{"formula": "ZrTiN2", "sg": "#123", "xc": "PBE", "remark": "doubtful: it includes the strain energy of another functional's geometry", "ΔE relative to P-6m2 [meV per atom]": -58.66}
{"formula": "GaS", "sg": "#194", "case": "starting prototype: wurtzite", "xc": "MS2", "remark": "doubtful: it includes the strain energy of another functional's geometry", "ΔE relative to P-6m2 [meV per atom]": 363.0}
{"formula": "InS", "sg": "#194", "xc": "PET-OMAD-S (machine-learned potential)", "remark": "doubtful: it includes the strain energy of another functional's geometry", "ΔE relative to P-6m2 [meV per atom]": -1.40}
{"formula": "zinc-blende AlN", "xc": "PET-MAD-S 1.6 (machine-learned potential)", "remark": "doubtful: it includes the strain energy of another functional's geometry", "ΔE relative to P-6m2 [meV per atom]": -488.6}
{"formula": "TiV", "sg": "#221", "xc": "LDA", "remark": "doubtful: it includes the strain energy of another functional's geometry", "ΔE relative to P-6m2 [meV per atom]": -98.34}
{"formula": "InGaN2", "sg": "#122", "xc": "MACE-MPA-0 (machine-learned potential)", "ΔE relative to P-6m2 [meV per atom]": -259.9}
{"formula": "NiCu", "sg": "#221", "xc": "MEAM (force field)", "ΔE relative to P-6m2 [meV per atom]": 126.1}
{"formula": "TiTa", "sg": "#65", "xc": "r2SCAN", "remark": "doubtful: it includes the strain energy of another functional's geometry", "ΔE relative to P-6m2 [meV per atom]": -80.92}
{"formula": "MoNbN2", "sg": "P4/mmm", "xc": "PW91", "remark": "doubtful: it includes the strain energy of another functional's geometry", "ΔE relative to P-6m2 [meV per atom]": 86.50}
{"formula": "RhCo", "sg": "#166", "xc": "PBEsol", "remark": "doubtful: it includes the strain energy of another functional's geometry", "ΔE relative to P-6m2 [meV per atom]": 27.35}
{"formula": "hexagonal GaTe", "sg": "P63/mmc", "xc": "LDA", "remark": "doubtful: it includes the strain energy of another functional's geometry", "ΔE relative to P-6m2 [meV per atom]": 0.48}
{"formula": "h-BN", "xc": "LDA", "ΔE relative to P-6m2 [meV per atom]": 2.16, "polycrystalline shear modulus in the Voigt-Reuss-Hill approximation [GPa]": 95.08, "VRH Young's modulus [GPa]": 232.1, "polycrystalline Poisson's ratio ν (Hill average)": 0.221, "experiment": "Young's modulus 85.22 GPa (hexagonal, ceramic, 297 K, hot-pressed, 97% BN, parallel to molding pressure), Poisson's ratio 0.23 (hexagonal); BN (cubic (c-BN), F-43m): shear modulus 405 GPa"}
{"formula": "4H-SiC", "sg": "P63mc", "case": "started as P63mc (form 1)", "xc": "LDA", "remark": "doubtful: it includes the strain energy of another functional's geometry", "ΔE relative to P-6m2 [meV per atom]": -2105}